DFT results

Na₄FeO₃ (No. 9) (for T = 300 K) was studied in r2SCAN+U, where its frequency below which heat is carried (50%) equals 55 cm-1 and its frequency below which heat is carried (90%) equals 196 cm-1.

Zn₄OS₃ (No. 215) (for T = 300 K) was studied in r2SCAN meta-GGA, where its frequency below which heat is carried (50%) equals 48 cm-1 and its frequency below which heat is carried (90%) equals 95 cm-1.

Within HSE06 + spin-orbit coupling, mobile electrons in SrBiBS₄ (No. 12) is found to have a Seebeck coefficient at 300 K (doping 1e+18 per cm³) of -616 μV/K, a Seebeck coefficient at 300 K (doping 1e+19 per cm³) of -418 μV/K, a Seebeck coefficient at 300 K (doping 1e+20 per cm³) of -223 μV/K and a Seebeck coefficient at 300 K (doping 1e+21 per cm³) of -51 μV/K.

Within r2SCAN meta-GGA, NaOCN (No. 160) (remark: signs depend on the cell's orientation) is found to have a second-harmonic coefficient (d33) of 1.79 pm/V, a second-harmonic coefficient (d31) of 0.24 pm/V and a second-harmonic coefficient (d22) of -0.06 pm/V.

Within r2SCAN meta-GGA, PdP2O6 (Pmna) is found to have a mean phonon frequency (Pd) of 189 cm-1, a mean phonon frequency (P) of 632 cm-1 and a mean phonon frequency (O) of 554 cm-1.

Within HSE06 hybrid DFT, alpha-Mg₂P₂O₇ (No. 14) is found to have an electronic permittivity of 2.55, a refractive index of 1.60, a birefringence of 0.016, a reflectance below the gap of 0.053 and an electronic polarisability of 9.73 Å³ per formula unit. As measured, it has a refractive index of 1.604 (monoclinic, at 589 nm).

Ti₃V₂W(PO₄)₆ (No. 146) was studied in r2SCAN+U and HSE06, where its highest polar longitudinal frequency equals 1224 cm-1.

Within r2SCAN meta-GGA, CaZn₂F₆ (No. 162) is found to have a rms displacement along one axis at 0 K (Ca) of 0.048 Å, a rms displacement along one axis at 0 K (Zn) of 0.044 Å and a rms displacement along one axis at 0 K (F) of 0.065 Å.